Calculated properties

Lu3Ni7B2 (P63/mmc), r2SCAN structure; HSE06; G/A (ballistic) across (0001) 0.504 ×10¹⁵ S/m²; G/A (ballistic) across (101̄0) 0.301 ×10¹⁵ S/m²; G/A (ballistic) across (112̄0) 0.304 ×10¹⁵ S/m²; G/A (ballistic) across (101̄1) 0.333 ×10¹⁵ S/m²
NaCl-type YP, cell and coordinates from the r²SCAN meta-GGA; r2SCAN; G/A (ballistic) across (001) 0.0709 ×10¹⁵ S/m²; G/A (ballistic) across (110) 0.0728 ×10¹⁵ S/m²; G/A (ballistic) across (111) 0.0741 ×10¹⁵ S/m²
LuPdAl (P-62m), r2SCAN structure; HSE06; G/A (ballistic) across (0001) 0.740 ×10¹⁵ S/m²; G/A (ballistic) across (101̄0) 0.438 ×10¹⁵ S/m²; G/A (ballistic) across (112̄0) 0.444 ×10¹⁵ S/m²; G/A (ballistic) across (101̄1) 0.739 ×10¹⁵ S/m²
CrB-type VB; r2SCAN (remark: not checked against measurements); G/A (ballistic) across (111) 0.542 ×10¹⁵ S/m²; orientation-averaged ballistic conductance per unit area 0.561 ×10¹⁵ S/m²
lanthanum gold antimonide LaAuSb₂ (P4/nmm), cell and coordinates from the r²SCAN meta-GGA; HSE06 (remark: without dispersion, so weakly bound layers or chains may lie too far apart); G/A (ballistic) across (001) 0.0829 ×10¹⁵ S/m²; G/A (ballistic) across (100) 0.389 ×10¹⁵ S/m²; G/A (ballistic) across (110) 0.332 ×10¹⁵ S/m²; G/A (ballistic) across (101) 0.361 ×10¹⁵ S/m²; G/A (ballistic) across (111) 0.320 ×10¹⁵ S/m²
intermetallic Ca₅Ag₃ (I4/mcm), cell and coordinates from the r²SCAN meta-GGA; HSE06; G/A (ballistic) across (001) 0.356 ×10¹⁵ S/m²; G/A (ballistic) across (100) 0.393 ×10¹⁵ S/m²; G/A (ballistic) across (110) 0.390 ×10¹⁵ S/m²; G/A (ballistic) across (101) 0.388 ×10¹⁵ S/m²; G/A (ballistic) across (111) 0.388 ×10¹⁵ S/m²
LaPtAl (Pnma), r2SCAN structure, axes b < a < c; LAK; G/A (ballistic) across (111) 0.249 ×10¹⁵ S/m²
HfMo2 (Fd-3m), r2SCAN structure; r2SCAN; G/A (ballistic) across (001) 0.614 ×10¹⁵ S/m²; G/A (ballistic) across (110) 0.621 ×10¹⁵ S/m²; G/A (ballistic) across (111) 0.607 ×10¹⁵ S/m²
palladium telluride Pd₃Te₂ (Cmcm), crystal structure from r2SCAN, cell edges a, c, b in order of increasing length; HSE06; G/A (ballistic) across (111) 0.605 ×10¹⁵ S/m²
barium silicide BaSi (Cmcm), r2SCAN-optimized geometry with lattice parameters c < a < b; r²SCAN + spin-orbit coupling; G/A (ballistic) across (111) 0.123 ×10¹⁵ S/m²
vanadium cobalt boride VCoB₃ (Cmcm), r2SCAN-optimized geometry with lattice parameters c < a < b; PBEsol; G/A (ballistic) across (001) 0.664 ×10¹⁵ S/m²; G/A (ballistic) across (100) 0.612 ×10¹⁵ S/m²; G/A (ballistic) across (010) 0.340 ×10¹⁵ S/m²; G/A (ballistic) across (110) 0.605 ×10¹⁵ S/m²; G/A (ballistic) across (101) 0.611 ×10¹⁵ S/m²; G/A (ballistic) across (011) 0.657 ×10¹⁵ S/m²
MnP-type IrSi (Pnma), r2SCAN structure, axes b < a < c; PBEsol (remark: the lattice has imaginary phonons at 295 K in one or more functionals); G/A (ballistic) across (111) 0.586 ×10¹⁵ S/m²
titanium palladium germanide TiPdGe (Pnma), crystal structure from r2SCAN, cell edges b, a, c in order of increasing length; r²SCAN + spin-orbit coupling (remark: its Fermi surface is small, so slight doping could change this greatly); G/A (ballistic) across (001) 0.0435 ×10¹⁵ S/m²; G/A (ballistic) across (100) 0.0406 ×10¹⁵ S/m²; G/A (ballistic) across (010) 0.0516 ×10¹⁵ S/m²; G/A (ballistic) across (110) 0.0501 ×10¹⁵ S/m²; G/A (ballistic) across (101) 0.0413 ×10¹⁵ S/m²; G/A (ballistic) across (011) 0.0501 ×10¹⁵ S/m²
CaIrSn2 (Cmcm), r2SCAN structure, axes a < c < b; r2SCAN; G/A (ballistic) across (111) 0.413 ×10¹⁵ S/m²
BaPd2As2 (I4/mmm), r2SCAN structure; LAK; G/A (ballistic) across (001) 0.201 ×10¹⁵ S/m²; G/A (ballistic) across (100) 0.442 ×10¹⁵ S/m²; G/A (ballistic) across (110) 0.477 ×10¹⁵ S/m²; G/A (ballistic) across (101) 0.440 ×10¹⁵ S/m²; G/A (ballistic) across (111) 0.475 ×10¹⁵ S/m²
palladium gallium arsenide Pd₅GaAs (P4/mmm), cell and coordinates from the r²SCAN meta-GGA; LAK; G/A (ballistic) across (001) 0.244 ×10¹⁵ S/m²; G/A (ballistic) across (100) 0.206 ×10¹⁵ S/m²; G/A (ballistic) across (110) 0.214 ×10¹⁵ S/m²; G/A (ballistic) across (101) 0.215 ×10¹⁵ S/m²; G/A (ballistic) across (111) 0.213 ×10¹⁵ S/m²
intermetallic LaAuSn (P6₃mc), cell and coordinates from the r²SCAN meta-GGA; HSE06 (remark: its Fermi surface is small, so slight doping could change this greatly); G/A (ballistic) across (0001) 0.0232 ×10¹⁵ S/m²; G/A (ballistic) across (101̄0) 0.0367 ×10¹⁵ S/m²; G/A (ballistic) across (112̄0) 0.0368 ×10¹⁵ S/m²; G/A (ballistic) across (101̄1) 0.0344 ×10¹⁵ S/m²
CaCu5-type Cu₅Sr (P6/mmm), cell and coordinates from the r²SCAN meta-GGA; PBEsol; G/A (ballistic) across (0001) 0.843 ×10¹⁵ S/m²; G/A (ballistic) across (101̄0) 0.582 ×10¹⁵ S/m²; G/A (ballistic) across (112̄0) 0.608 ×10¹⁵ S/m²; G/A (ballistic) across (101̄1) 0.802 ×10¹⁵ S/m²
Heusler AlZrCu₂ (Fm3̄m); r²SCAN + spin-orbit coupling (remark: not checked against measurements); G/A (ballistic) across (001) 0.567 ×10¹⁵ S/m²; G/A (ballistic) across (110) 0.605 ×10¹⁵ S/m²; G/A (ballistic) across (111) 0.643 ×10¹⁵ S/m²; orientation-averaged ballistic conductance per unit area 0.610 ×10¹⁵ S/m²
intermetallic HfRe₂ (P6₃/mmc), cell and coordinates from the r²SCAN meta-GGA; r2SCAN; G/A (ballistic) across (0001) 0.637 ×10¹⁵ S/m²; G/A (ballistic) across (101̄0) 0.576 ×10¹⁵ S/m²; G/A (ballistic) across (112̄0) 0.586 ×10¹⁵ S/m²; G/A (ballistic) across (101̄1) 0.616 ×10¹⁵ S/m²
potassium gold germanide K₄Au₇Ge₂ (R3̄m), cell and coordinates from the r²SCAN meta-GGA; r2SCAN; G/A (ballistic) across (0001) 0.228 ×10¹⁵ S/m²; G/A (ballistic) across (101̄0) 0.154 ×10¹⁵ S/m²; G/A (ballistic) across (112̄0) 0.151 ×10¹⁵ S/m²; G/A (ballistic) across (101̄1) 0.158 ×10¹⁵ S/m²
CsCl-type FeTi, cell and coordinates from the r²SCAN meta-GGA; LAK; G/A (ballistic) across (001) 0.302 ×10¹⁵ S/m²; G/A (ballistic) across (110) 0.299 ×10¹⁵ S/m²; G/A (ballistic) across (111) 0.301 ×10¹⁵ S/m²
B2 AlPd, cell and coordinates from the r²SCAN meta-GGA; PBEsol; G/A (ballistic) across (001) 0.911 ×10¹⁵ S/m²; G/A (ballistic) across (110) 0.928 ×10¹⁵ S/m²; G/A (ballistic) across (111) 0.961 ×10¹⁵ S/m²
intermetallic LaMg₂Cu₉ (P6₃/mmc), cell and coordinates from the r²SCAN meta-GGA; LAK; G/A (ballistic) across (0001) 0.540 ×10¹⁵ S/m²; G/A (ballistic) across (101̄0) 0.359 ×10¹⁵ S/m²; G/A (ballistic) across (112̄0) 0.367 ×10¹⁵ S/m²; G/A (ballistic) across (101̄1) 0.385 ×10¹⁵ S/m²